LDA predicts that a (1 0 0) slab of HfZrSn in P4/nmm, no. 129 (10.2 Å film) (remark: doubtful: it includes the strain energy of another functional's geometry) has a surface energy of 2.1 J/m².

r2SCAN gives Sb substituting for As (site 1 of 2) in Sc8GeAs5 in I-4 (1 in 10) a density of states within about 0.4 eV of the Fermi level of 0.850 states/eV per atom.

PET-OMat-S (machine-learned potential) predicts that Gd2Co2Pb5Si in Amm2, no. 38 has a highest zone-centre vibration of the computed cell of 380.9 cm⁻¹.

PBEsol gives Mn on the Cr site (MnCr) in CrNi6Sn in P4/mmm, no. 123 (1 in 4) a density of states within about 0.4 eV of the Fermi level of 1.020 states/eV per atom, a spin polarisation near the Fermi level of 33.83 %, a net spin moment of the cell of 8.624 μB and a largest spin moment on one atom of 3.203 μB.

HSE06 predicts that Y4BS3 in Cmmm, no. 65 has a computed band gap of 0.0 eV.

HSE06 gives a (1 0 0) slab of LaPd4Sn2 in P4_2/mnm, no. 136 (12.0 Å film) a computed band gap of 0.0 eV.

HSE06 gives Zr6AlGa2N3 in C2/m, no. 12 a formation energy of -1.2 eV per atom.

optB88-vdW gives a two-dimensional structure of TaMoReSe6 in Cm, no. 8 (2 layers) an ionization energy of 5.1 eV.